{"compound": "amorphous In-Ga mixed oxide with a molar In-to-Ga ratio of 1:2", "system": "O atom (bonded to 3 Ga; 3.46 Å from the defect) at an O vacancy (charge 0; the missing O was bonded to 3 Ga; nearest metals Ga at 1.6 Å, Ga at 1.7 Å, Ga at 2.3 Å, Ga at 2.9 Å and Ga at 3.1 Å)", "method": "LAK on r2SCAN geometries", "remark": "such values missed their lab check; a learned potential made the glass", "¹⁷O quadrupolar coupling constant C_Q [MHz]": 4.54}
{"compound": "monoclinic zirconia", "space_group": "#14", "system": "oxygen vacancies, fourfold O site, q = 0, concentration 1 × 10^20 cm^-3, with a < b < c", "method": "r2SCAN + T-matrix and Boltzmann transport", "remark": "this method missed its lab check; the host's anharmonic force constants fit less well than usual; a lower structure may have been missed; this charge state may not be the stable one", "a-axis phonon thermal conductivity at 300 K [W/m-K]": 10.1, "phonon thermal conductivity in the b direction at 300 K [W/m-K]": 11.8, "lattice thermal conductivity perpendicular to the ab plane at 300 K [W/m-K]": 8.98}
{"compound": "4H-silicon carbide", "space_group": "#186", "system": "F–Be complex (Fᵢ–Be(Si)), ground-state configuration in each charge state", "method": "DFT-HSE06", "remark": "not checked against measurements", "ΔE^f (q = 0, hydrostatic, ΔV/V0 = -1.5%) [meV]": 192, "ΔE^f (q = 0, hydrostatic, ΔV/V0 = +1.5%) [meV]": -191, "E_form(ε_biax = -2%) − E_form(ε_biax = 0), (001) plane, q = 0 [meV]": 170, "E_form(ε_biax = +2%) − E_form(ε_biax = 0), (001) plane, q = 0 [meV]": -294, "formation enthalpy change of the defect in charge state 0 with uniaxial loading along [100] to -1% strain, preferred orientation [meV]": 10, "formation enthalpy change of the defect in charge state 0 with uniaxial loading along [100] to +1% strain, preferred orientation [meV]": -73}
{"compound": "amorphous indium gallium zinc oxide with an atomic ratio of In:Ga:Zn = 3:2:1", "system": "O atom (bonded to 1 In, 1 Ga and 1 Zn at 1.86 to 2.04 Å), defect-free quenched configuration #5", "method": "r2SCAN with semicore states", "remark": "such values missed their lab check; a learned potential made the glass", "¹⁷O quadrupolar coupling constant C_Q [MHz]": 3.93}
{"compound": "HfO2", "space_group": "Pca21", "system": "Sc on Hf's site, charge 0, spin 1/2, about C1 symmetry", "method": "r2SCAN on HSE06 geometries", "remark": "a lower, rearranged state exists; the electron may be partly the host's own", "integrated spin density summed over all Hf sites [electrons]": -0.03, "integrated spin density summed over all O sites [electrons]": 1.04, "integrated spin density summed over all Sc sites [electrons]": -0.01}
{"compound": "Ge dangling bond (backed by two Ge and one Si) with B in place of the Ge near the interface of SiO2 on relaxed Si0.25Ge0.75(001)", "system": "0.5 Å deep in Si₀.₂₅Ge₀.₇₅, measured from interface 2", "method": "TASK", "remark": "one site in one model; one charge is only metastable; the same calculation in HSE06 missed its lab check", "(+2/+1) charge transition level above the VBM of Si₀.₂₅Ge₀.₇₅ [eV]": -0.54, "(+2/0) charge transition level above the VBM of Si₀.₂₅Ge₀.₇₅ [eV]": -1.71, "(+1/0) charge transition level above the VBM of Si₀.₂₅Ge₀.₇₅ [eV]": -2.87}
{"compound": "bare rutile TiO2(110)", "system": "ordered monolayer of the amine C18H39N (R-NH2 → RNH2*, R = octadecyl), 5.23 molecules per nm², 2 per cell", "method": "optB88-vdW on rev-vdW-DF2 geometries", "remark": "this kind of calculation missed its lab check; sensitive to the slab's thickness; such changes were mostly too negative; not every molecule is bonded to the surface", "work function shift ΔΦ on coating (vacuum-level step, excluding band bending) [eV]": -1.66}
{"compound": "the reaction Ni(CH2CHCH2)2* → Ni(CH2CHCH2)* + CH2CHCH2* on Ni-terminated δ-Ni2Si(100) (axes b < a < c) precovered with 4.8 I per nm²", "system": "1.05 nm² cell", "method": "harmonic transition-state theory on r2SCAN+rVV10//rev-vdW-DF2", "remark": "the same calculation in rev-vdW-DF2 missed its lab check on clean surfaces' barriers; close to its periodic image, so may depend on the cell's size; the layer rearranges into a higher form than its reference, and a lower one may exist; may be too fast, as any rise to the separated fragments isn't counted", "decadic logarithm of the forward rate coefficient in s⁻¹ at 200 °C": 9.9, "decadic logarithm of the forward rate coefficient in s⁻¹ at 300 °C": 10.2, "decadic logarithm of the forward rate coefficient in s⁻¹ at 400 °C": 10.4}
{"compound": "Cl/Ge(110)", "system": "neutral Ga atom on Ge's site, slab model with a 1.36 nm² lateral cell", "method": "r2SCAN+rVV10", "remark": "this method missed its lab check; includes the strain of a crowded layer", "total-energy difference E_surface layer − E_6th layer [eV]": -0.12, "E_seg(6→2), negative = favourable [eV]": -0.03, "E_seg (layer 6 → layer 3), negative if favorable [eV]": -0.07, "energy of the atom in the fourth layer relative to the sixth layer [eV]": -0.10, "energy of segregation from the sixth to the first atomic layer, with the Cl on the top-layer site released as ½ Cl₂ gas (negative if favourable) [eV]": 1.20}
{"compound": "reaction SiH3CH3* → CH3* + SiH3* on Si-terminated IrSi(011) (axes b < a < c) precovered with 2.5 CH2CHCH2 per nm²", "system": "slab area 1.57 × 10⁻¹⁴ cm² per cell", "method": "harmonic transition-state theory on RPBE//rev-vdW-DF2", "remark": "the reactant is unbound in this method, so this means little", "decadic logarithm of the forward rate coefficient in s⁻¹ at 200 °C": -16.6, "decadic logarithm of the forward rate coefficient in s⁻¹ at 300 °C": -11.7, "decadic logarithm of the forward rate coefficient in s⁻¹ at 400 °C": -8.3}
{"compound": "bare β-Ga₂O₃ (010) surface", "system": "C atom (in C2H5; bonded to 2 H and C, and to Ga of the surface) of reacted ZnEt2 (split into C2H5Zn (on Ga and O) and C2H5 (on Ga)), surface coverage 0.73 nm⁻²", "method": "r2SCAN ΔSCF on r2SCAN+rVV10 geometries", "remark": "its lab check passed, but had no case like this; the surface is metastable, as it has a lower form; other products may be lower", "C 1s binding energy (referenced to the vacuum level of the adsorbate-free surface, calibrated to one measured line) [eV]": 289.47}
{"compound": "O vacancy near the HfO₂/SiO₂/Si₀.₇₅Ge₀.₂₅(001) interface (Si₀.₇₅Ge₀.₂₅ strained to Si)", "system": "in amorphous SiO₂, 1.3 Å from interface 1, where the upper (001) face of Si₀.₇₅Ge₀.₂₅ meets SiO₂, with 2 bonds to Si", "method": "DFT-HSE06", "remark": "one site in one model; one charge is only metastable; not converged with the cell's size; this method missed its lab check", "(+2/0) charge transition level above the VBM of Si₀.₇₅Ge₀.₂₅ [eV]": -0.52, "energy from the +2/0 defect transition level up to the Si₀.₇₅Ge₀.₂₅ CBM [eV]": 1.44, "(+2/0) charge transition level above the VBM of amorphous SiO₂ [eV]": 3.60, "EC − Et (+2/0, a-SiO₂) [eV]": 3.87, "(+2/0) charge transition level above the VBM of amorphous HfO₂ [eV]": 2.93, "EC − Et (+2/0, a-HfO₂) [eV]": 2.62}